Computed values

- super-Cmcm InSb, uniaxial strain ε = +2.4% along [001]: AM05 (remark: doubtful) energy relative to the unstrained cell 3.200 meV/atom
- tetragonal B3N2P in No. 119, +4.5% strain along [100], no Poisson relaxation: AM05 energy relative to the unstrained cell 26.31 meV/atom, uniaxial stress, positive in tension 23.60 GPa
- ilmenite-type ZnTiO3 in No. 148, biaxial ε_∥ = +2.4%, (0001) plane: SG4 energy relative to the unstrained cell 13.96 meV/atom, mean in-plane stress, positive in tension 9.171 GPa
- tetragonal Sr3Sc2O6 in No. 139, biaxial ε_∥ = +1.2%, (001) plane: rigid-ion Morse (force field) energy relative to the unstrained cell 3.846 meV/atom, mean in-plane stress, positive in tension 3.232 GPa
- CsRb2BiF6 in R3, +1% biaxial strain in the (0001) plane, other dimensions held: PET-MAD-S 1.6 (machine-learned potential) energy relative to the unstrained cell 1.064 meV/atom, mean in-plane stress, positive in tension 0.720 GPa
- K3NaMoWO8 in P3m1, +1% uniaxial strain along [11-20], other dimensions held: DFT (PBEsol) (remark: doubtful: the cells may differ in a second way, such as a distortion that only some of them made, so their differences needn't come from the stated change) energy relative to the unstrained cell 0.025 meV/atom, uniaxial stress, positive in tension 0.363 GPa
- orthorhombic GaS in No. 58, uniaxial strain ε = +2% along [100]: DFT (r2SCAN) energy relative to the unstrained cell 0.438 meV/atom, uniaxial stress, positive in tension 0.324 GPa
- rhombohedral CdGaSbSe in No. 160, biaxial ε_∥ = -1%, (0001) plane: MS-PBEl energy relative to the unstrained cell 1.783 meV/atom, mean in-plane stress, positive in tension -0.972 GPa
- cubic ScNiAs in No. 216, biaxially strained by -1.5% in the (001) plane, cell otherwise fixed: DFT-LDA energy relative to the unstrained cell 7.843 meV/atom, mean in-plane stress, positive in tension -5.413 GPa
- tetragonal MgSnO2 in No. 107, biaxial ε_∥ = -0.5%, (100) plane: DFT-LDA energy relative to the unstrained cell 0.196 meV/atom, mean in-plane stress, positive in tension -0.272 GPa
- tetragonal Mg3BN3 in No. 123, biaxial ε_∥ = -2%, (001) plane: rVV10 energy relative to the unstrained cell 8.307 meV/atom, mean in-plane stress, positive in tension -6.056 GPa
- cubic TiS2, +2.25% shear, axes [110] and [001]: PET-OMat-S (machine-learned potential) energy relative to the unstrained cell 1.016 meV/atom, shear stress 0.738 GPa
- monoclinic Al2Se3 in No. 9, biaxially strained by +2% in the (001) plane, cell otherwise fixed: DFT (r2SCAN) energy relative to the unstrained cell 4.211 meV/atom, mean in-plane stress, positive in tension 1.252 GPa
- GaAlSb2 in R3m, +1.2% biaxial strain in the (0001) plane: DFT (r2SCAN) energy relative to the unstrained cell 3.103 meV/atom, mean in-plane stress, positive in tension 1.430 GPa
- rhombohedral BaGeO3 in No. 148, biaxial ε_∥ = +0.5%, (11-20) plane: rigid-ion Morse (force field) energy relative to the unstrained cell 0.469 meV/atom, mean in-plane stress, positive in tension 1.062 GPa
- BC8 Si, biaxial ε_∥ = -1.6%, (001) plane: hybrid DFT (HSE06) energy relative to the unstrained cell 6.663 meV/atom, mean in-plane stress, positive in tension -3.733 GPa
- β-Si3N4, uniaxial strain ε = -0.75% along [11-20]: MACE-MPA-0 (machine-learned potential) energy relative to the unstrained cell 0.615 meV/atom, uniaxial stress, positive in tension -2.472 GPa
- orthorhombic SiC in No. 44, biaxial ε_∥ = +1.6%, (100) plane: DFT (PBEsol) energy relative to the unstrained cell 9.028 meV/atom, mean in-plane stress, positive in tension 8.185 GPa
- tetragonal MgCdPt2In2 in No. 115, biaxially strained by +2% in the (001) plane, cell otherwise fixed: hybrid DFT (HSE06) (remark: doubtful) energy relative to the unstrained cell 9.555 meV/atom
- GeSi2C2Sn in P3m1, +1.8% shear strain between [1-100] and [11-20]: PET-MAD-S 1.6 (machine-learned potential) energy relative to the unstrained cell 1.082 meV/atom, shear stress 1.287 GPa
- B3As2Sb in Imm2, +3% uniaxial strain along [010]: DFT (PBEsol) energy relative to the unstrained cell 10.56 meV/atom, uniaxial stress, positive in tension 7.406 GPa
- orthorhombic PbTi2SnO6 in No. 38, biaxially strained by +3.6% in the (001) plane, cell otherwise fixed: DFT (PBEsol) energy relative to the unstrained cell 29.21 meV/atom, mean in-plane stress, positive in tension 9.064 GPa
- tetragonal Sn3Ge5 in No. 115, biaxial ε_∥ = +1.5%, (110) plane: HISS energy relative to the unstrained cell 4.341 meV/atom, mean in-plane stress, positive in tension 1.682 GPa
- orthorhombic Ba3CaTe4 in No. 65, biaxial ε_∥ = +2%, (001) plane: mBEEF energy relative to the unstrained cell 5.590 meV/atom, mean in-plane stress, positive in tension 1.099 GPa
- trigonal SrPtTeO6 in No. 149, biaxial ε_∥ = -3%, (0001) plane: DFT (r2SCAN) energy relative to the unstrained cell 22.80 meV/atom, mean in-plane stress, positive in tension -8.652 GPa
- monoclinic HgPtCl6 in No. 12, +3% strain along [001], no Poisson relaxation: rVV10 energy relative to the unstrained cell 2.945 meV/atom, uniaxial stress, positive in tension 1.194 GPa
- SrCdAsI in R-3m, +2% biaxial strain in the (0001) plane, other dimensions held: rVV10 energy relative to the unstrained cell 5.901 meV/atom, mean in-plane stress, positive in tension 1.352 GPa
- orthorhombic NiSi in No. 59, +1.12% shear, axes [001] and [010]: PET-OMat-S (machine-learned potential) energy relative to the unstrained cell 0.496 meV/atom, shear stress 1.264 GPa
- tetragonal MgAg2SiSe4 in No. 121, +3% strain along [001], no Poisson relaxation: PET-MAD-S 1.6 (machine-learned potential) energy relative to the unstrained cell 4.926 meV/atom, uniaxial stress, positive in tension 2.050 GPa
- 1T-PtS2, +1.12% shear, axes [1-100] and [0001]: MACE-MPA-0+D3(BJ) (machine-learned potential) energy relative to the unstrained cell 0.104 meV/atom, shear stress 0.163 GPa
- cubic Mg3ZnO4 in No. 221, biaxial ε_∥ = +2%, (001) plane: rigid-ion Morse (force field) energy relative to the unstrained cell 7.032 meV/atom, mean in-plane stress, positive in tension 5.677 GPa
- InAlN2 in Pmc21, -1.6% biaxial strain in the (010) plane: r2SCAN-L energy relative to the unstrained cell 6.989 meV/atom, mean in-plane stress, positive in tension -5.100 GPa